| formula | symmetry | case | theory | remark | result |
|---|---|---|---|---|---|
| Ru2Al3 | I4/mmm | Al and Ru on each other's sites, charge: 0 | r²SCAN | - | E_f (close antisite pair) 2.51 eV |
| Ba2GdNbO6 (barium gadolinium niobium oxide) | No. 87 | (110) face, O-terminated, with 2 Ba beneath, from the bulk band edges | r²SCAN | - | CBM depth below vacuum 0.62 eV |
| NiAlCr4S8 (nickel aluminum chromium sulfide) | No. 216 | (310) face, terminated by NiCrS2 (out of NiAlCr2S4), with a half layer of Cr2S4, AlCrS2 (out of NiAlCr2S4) and Cr2S4 beneath | r²SCAN | - | Δz of surface S (positive away from the slab center) 0.06 angstrom; Δz of surface Cr (positive away from the slab center) -0.23 angstrom; Δz of surface Ni (positive away from the slab center) -0.55 angstrom |
| ZrTe (zirconium telluride) | No. 187 | (11-20) face, ZrTe-terminated, with ZrTe beneath | r²SCAN | - | work function Φ 3.65 eV |
| (100)-oriented N7OTi8 surface | No. 225 | Ti4ON3-terminated, with Ti beneath | r²SCAN | - | work function Φ 2.53 eV |
| α-quartz O2Si | No. 154 | boron-phosphorus pair (B_Si–P_Si) | PBE0 | - | E_bind (energy cost of separating the pair) for B_Si^{0} + P_Si^{+} ⇌ (B_Si-P_Si)^{+} 0.18 eV; E_bind (energy cost of separating the pair) for B_Si^{-} + P_Si^{+} ⇌ (B_Si-P_Si)^{0} 1.35 eV |
| monoclinic Ba2O4Ti | - | neutral titanium-site vacancy (V_Ti), Ti-rich chemical potentials | r²SCAN | - | change in total magnetization 0.0 μB |
| MnFeSi2 (manganese iron silicide) | No. 4 | (100) face, FeSi-terminated, with Si beneath | r²SCAN | - | tensile surface stress τ averaged over in-plane directions 1.0 N/m |
| TmRuB2 (thulium ruthenium boride) | No. 62 | (001) face, Ru-terminated, with Tm beneath | r²SCAN | - | tensile surface stress τ averaged over in-plane directions 1.7 N/m |
| m-O2Zr | - | nitrogen-scandium pair (N_O–Sc_Zr) | r²SCAN | the host may rearrange around N_O(+3) | E_bind (energy cost of separating the pair) for N_O^{3+} + Sc_Zr^{-} ⇌ (N_O-Sc_Zr)^{2+} 1.19 eV |
| (100)-oriented Ca2MgO7Si2 surface | No. 14 | terminated by a half layer of O, with Ca beneath | r²SCAN | - | specific surface energy 0.94 J m-2 |
| wurtzite AlN | - | zirconium-nitrogen pair (Zr_Al–N_i) | HSE | - | spin magnetic moment in the +1 charge state 1 μB; spin magnetic moment in the 0 charge state 0 μB; spin magnetic moment in the -2 charge state 0 μB |
| Ca6Ag3Ge5 (calcium silver germanide) | No. 8 | (010) face, Ca6Ag3Ge5-terminated, with Ca6Ag3Ge5 beneath | r²SCAN | - | work function Φ 3.54 eV |
| BaY0.5La1.5PdO5 | No. 127 | configurationally random alloy | HSE | - | bandgap calculated with spin–orbit coupling (SOC) 4.15 eV; computed Eg^dir 4.34 eV; computed bowing constant of the band gap 0.22 eV |
| (111)-oriented intermetallic IrIn3 surface | No. 136 | In-terminated, with 2 In beneath and, on the other side, terminated by 2 In, with Ir beneath | r²SCAN | - | average surface energy 0.75 J m-2; average isotropic surface stress (positive = tensile) 1.9 N/m |
| WMoO6 (tungsten molybdenum oxide) | No. 38 | interstitial hydrogen atom (H_i), in the growth environment that most promotes this defect | r2SCAN with HSE06 band edges | - | defect formation energy at the valence band maximum (q = +1) -1.96 eV; defect formation energy at the valence band maximum (q = 0) 0.76 eV |
| GaAl4P5 (gallium aluminum phosphide) | No. 44 | interstitial hydrogen atom (H_i) | HSE | - | (−/+) CTL above the VBM 1.30 eV; (−/+) CTL below the CBM 0.97 eV |
| zinc blende InP | No. 216 | oxygen-selenium pair (O_P–Se_P) | HSE | - | spin magnetic moment in the +2 charge state 0 μB |
| GeS3Sn | No. 14 | interstitial sulfur (S_i) | r2SCAN+rVV10 with HSE06 band edges | - | (0/2+) CTL above the VBM 0.32 eV; (0/2+) CTL below the CBM 1.84 eV; (2−/0) CTL above the VBM 0.85 eV; (2−/0) CTL below the CBM 1.32 eV |
| (112)-oriented BaFGaO4Sr2 surface | No. 140 | terminated by a half layer of Ga2F2, with O beneath, from the bulk band edges | r²SCAN | - | CBM depth below vacuum 0.42 eV |
| SrFe2As2 (strontium iron arsenide) | No. 139 | neutral arsenic-site vacancy (V_As), As-rich chemical potentials | r²SCAN | - | ΔEf without atomic relaxation 3.59 eV; change in total magnetization 0.0 μB |
| RhSF | P3m1 | interstitial Rh | HSE | - | (−/0) CTL above the VBM 1.69 eV; (−/0) CTL below the CBM 0.36 eV |
| Y2Mo3O12 (yttrium molybdenum oxide) | No. 113 | molybdenum on the yttrium site (Mo_Y) | HSE | - | (2+/3+) CTL above the VBM 1.00 eV; (2+/3+) CTL below the CBM 4.03 eV; (+/2+) CTL above the VBM 1.83 eV; (+/2+) CTL below the CBM 3.19 eV; (0/+) CTL above the VBM 3.75 eV; (0/+) CTL below the CBM 1.28 eV |
| CuGaTeSe | Cc | F on Te's site, in the growth that favours it most | r2SCAN+rVV10 with HSE06 band edges | - | defect formation energy with EF halfway between the VBM and CBM 2.11 eV |
| Sr6Ni5O15 | R32 | (10-11) surface, ending in SrO over Ni, from the bulk band edges | r2SCAN+U | - | CBM depth below vacuum 3.20 eV |
| altaite (PbTe) | - | thallium atom occupying a lead lattice site (Tl_Pb), in the growth environment that most promotes this defect | r2SCAN+rVV10 with HSE06 band edges | further charges may be stable | defect formation energy with EF halfway between the VBM and CBM -0.17 eV |
| YRu4B4 (yttrium ruthenium boride) | No. 142 | (101) face, B-terminated, with Ru, Ru and B beneath | r²SCAN | - | work function Φ 4.33 eV |
| (110)-oriented Mo2Zr Laves phase surface | - | ZrMo-terminated, with Mo beneath | r²SCAN | - | work function Φ 3.84 eV |
| TlTi5Se8 (thallium titanium selenide) | No. 12 | (100) face, Se-terminated, with Ti beneath | r²SCAN | - | work function Φ 4.55 eV |
| BeCdGe2P4 | No. 82 | phosphorus-site vacancy (V_P) | r2SCAN with HSE06 band edges | further charges may be stable | number of unpaired electrons in the 0 charge state 1; number of unpaired electrons in the -1 charge state 0.00 |
| BaY2NiO5 (barium yttrium nickel oxide) | No. 71 | (011) face, terminated by a half layer of Ba, with O beneath | r2SCAN+U | - | Δz of surface Ba (positive away from the slab center) -0.22 angstrom |
| 4H-SiC | P63mc | N on C's site next to a vacancy of Si | HSE | N_C–v_Si can rearrange into a lower defect | (0/+) CTL above the VBM 0.02 eV; (0/+) CTL below the CBM 3.12 eV; (−/0) CTL above the VBM 1.46 eV; (−/0) CTL below the CBM 1.68 eV; (2−/−) CTL above the VBM 2.30 eV; (2−/−) CTL below the CBM 0.84 eV |